We ran optB86b-vdW on a 6-layer stack of WSe2 in AbA BcB AbA BcB CaC BcB stacking (sites lettered from the bottom, anions in capitals) (remark: not checked against measurements; sensitive to the choice of valence shells) and found that its interlayer binding energy (per interface) is 24.85 meV/Å².